Compound & Symmetry & Case & Functional & Remark & Result \\
\hline
amorphous multicomponent oxide with In, Ga and Zn cations in a mole ratio of 1:3:6 & - & In atom (bonded to 5 O at 2.09 to 2.21 Å), pristine, quenched model 8 & r2SCAN with semicore states & such values missed their lab check, which had only other elements; a learned potential made the glass; the sign means little, as η is near 1 & C_Q (e²qQ/h) of ¹¹⁵In -211 MHz \\
cubic cobalt disilicide (CoSi$_2$) & Fm$\bar{3}$m & random distribution of interstitial carbon, concentration of 5.8 per 100 lattice sites, starting from the MLIP-selected site & DFT-PBEsol & the interstitials may not be on their most stable site; many defects may have changed form on relaxing; not fully relaxed & typical nearest-neighbour Co–Co separation 3.08 Å; typical nearest-neighbor distance from Co to Si 2.22 Å; typical nearest-neighbour Si–Si separation 2.52 Å \\
non-crystalline In-Ga oxide of metal composition In:Ga = 2:1 & - & O atom (bonded to 3 In and 1 Ga; 2.43 Å from the defect) at an O vacancy holding one H (charge -1; as H on metal; the missing O was bonded to 2 In and 1 Ga; nearest metals Ga at 1.5 Å, In at 2.0 Å, In at 2.6 Å, In at 3.2 Å and Ga at 3.2 Å) & DFT (r2SCAN) & not checked against measurements; a learned potential made the glass; it may ionize in a larger cell; metals trap two of the electrons, and in HSE06 such forms are almost never as stable as charge +1; without the cell's charged background, about 0.2 eV higher per unit of positive charge; with the core hole its sign may differ & O 1s XPS binding energy shift (initial-state approximation) referenced to the mean of all O sites in the defect-free film -0.22 eV; initial-state O 1s core-level shift (CLS) from the same atom's binding energy in the pristine structure -0.23 eV \\
Ru$_{72}$W$_{18}$N$_{10}$ in amorphous form & - & melt-and-quench structure, atoms held fixed & r2SCAN + Kubo-Greenwood on PBEsol geometries & this method missed its lab check on glasses; a learned potential made the glass & residual electrical resistivity 115 μΩ-cm \\
interstitial O atom near the interface of a Si$_2$N$_2$O layer on Si(001) & - & 1.8 Å into the Si from interface 2, bonded to 2 Si at charge 0, bonded to 2 Si at charge -2 & hybrid DFT (HSE06) & one site in one model; one charge is only metastable; this method missed its lab check; includes rebonding & mass-weighted distortion ΔQ (0/-2) 11.7 amu^½ Å \\
the reaction Al(C2H5)3I* + Cu* → Al(C2H5)2I* + Cu(C2H5)* on Al/Cu-terminated η2-CuAl(001) (axes b < c < a) & - & - & optB88-vdW//rev-vdW-DF2 & the same calculation in rev-vdW-DF2 missed its lab check; the path's real top is probably higher; only an estimate, as no saddle converged & activation energy E$_a$ (reference: reactants adsorbed separately) 0.77 eV \\
gaseous Ta(PH2)Cl4 & - & - & ωB97X-D3(BJ) & - & μ$_{tot}$ 0.89 D \\
a-SiO$_2$ (4.1 OH/nm²) & - & etch step (*O)3SiF + HCl(g) + NH3(g) → (*O)2SiClF + *OH + NH3(g) (HCl breaking the Si-O back bond, with NH3 as the proton's relay), cleavage of the 1.63 Å bond of the Si initially coordinated by F at 1.58 Å and O at 1.60, 1.61 and 1.63 Å, cell area 1.45 nm² & rev-vdW-DF2//r2SCAN+rVV10 & not checked against measurements; a proton is already shared or passed in the adsorbed state; one patch of a glass that a learned potential made; one site of one small amorphous model; the reference surface relaxed to a lower form; the surface is metastable, as it has a lower form & total binding energy of the two coadsorbed reactants relative to the free molecules and surface (negative if bound) -1.70 eV \\
the reaction Rh(C2H4)2(acac)* → Rh(C2H4)(acac)* + C2H4* on Rh(211) precovered with 4.5 Si per nm² & - & 1.78 nm² cell, acac: acetylacetonate & rev-vdW-DF2 & this method missed its lab check on clean surfaces' barriers & forward activation barrier from the adsorbed reactant 0.76 eV; transition-state energy referenced to the vapour-phase reactant -2.16 eV \\
tungsten interstitial in amorphous GeSe & - & net charge 0, mean of the cells & DFT (r2SCAN) & not checked against measurements; a learned potential made the glass; a saddle is unconfirmed; a lower path may be missing & migration barrier over 10 Å from the lowest-energy site 3.32 eV \\
monoclinic ZrO2 & P21/c & Ga on Zr's site next to Ti on Zr's site, charge 0, spin 1/2, about C1 symmetry, nucleus: Zr with 7 O at 2.05 to 2.23 Å, 2.15 Å from the atom with the most spin & DD-PBE0 on HSE06 geometries & hardly checked against measurements for such a metal; a lower, rearranged state exists; the isotropic part lacks core polarization & ⁹¹Zr anisotropic hyperfine coupling constant b (A∥ = a + 2b) 0.23 MHz \\
a C dangling bond (backed by three C, a C on a Si site of the top layer) with B in place of the C near the interface of SiO2 on the polar faces of 4H-SiC (model 4) & - & 1.1 Å into the 4H-SiC from interface 1, the Si face, (0001), of 4H-SiC against SiO2 & hybrid DFT (HSE06) & one site in one model & net spin magnetic moment in charge state 0 0.00 Bohr magnetons; nearest-neighbour distance of the B atom (B–C), q = 0 1.638 Å; IAO-based partial atomic charge on B at total charge 0 0.27 e \\
SiH(CH$_3$)$_2$* → Si(CH$_3$)$_2$* + H* on Pt(111) & - & - & harmonic transition-state theory on r2SCAN+rVV10//rev-vdW-DF2 & the same calculation in rev-vdW-DF2 missed its lab check on barriers; no saddle was found on the path & log10 k$_{fwd}$ (s⁻¹) at 200 °C 12.8; log10 k$_{fwd}$ (s⁻¹) at 300 °C 12.9; log10 k$_{fwd}$ (s⁻¹) at 400 °C 13.0; log10 of the site-normalized backward rate constant in s⁻¹ at unit coverages, 300 °C 1.0 \\
dissociation of adsorbed AlI into adsorbed Al and I on the Al-terminated NiAl(100) surface & - & - & harmonic transition-state theory on RPBE//rev-vdW-DF2 & - & log10 k$_{fwd}$ (s⁻¹) at 200 °C 6.5; log10 k$_{fwd}$ (s⁻¹) at 300 °C 7.5; log10 k$_{fwd}$ (s⁻¹) at 400 °C 8.2; log10 of the site-normalized backward rate constant in s⁻¹ at unit coverages, 300 °C 6.0; base-10 logarithm of the reactive sticking coefficient at 300 °C 0.0 \\
amorphous-phase Ga$_2$O$_3$ & - & Ga atom (bonded to 5 O; 3.73 Å from the defect) at an O vacancy holding one H (charge +1; as H on metal; the missing O was bonded to 3 Ga; nearest metals Ga at 1.7 Å, Ga at 1.9 Å, Ga at 2.3 Å, Ga at 3.0 Å and Ga at 3.7 Å) & DFT (r2SCAN) & not checked against measurements; a learned potential made the glass; without the cell's charged background, about 0.2 eV higher per unit of positive charge; with the core hole its sign may differ & Ga 1s XPS binding energy shift (initial-state approximation) referenced to the mean of all Ga sites in the defect-free film -0.02 eV; initial-state Ga 1s core-level shift (CLS) from the same atom's binding energy in the pristine structure 0.08 eV \\
the aqueous cleavage of the Ti-N bond of TiF3-NHTi(OH)3 (a cluster model of the oxidised surface of a nitride of Ti) by OH⁻ & - & 3 further explicit waters, etchant at 1 mol/L, hydrolysis & r2SCAN-D4/SMD//B3LYP-D4 & this method missed its lab check; includes the metal's uptake of water; the metal may hold too few waters; forms with a further bridge, which can be much lower, were left out & Gibbs free energy of the reactant complex relative to the separated reactants at 25 °C -139.0 kJ mol⁻¹; Gibbs energy ΔG of the post-reactive complex relative to the reactants at infinite separation (25 °C) -191.0 kJ mol⁻¹ \\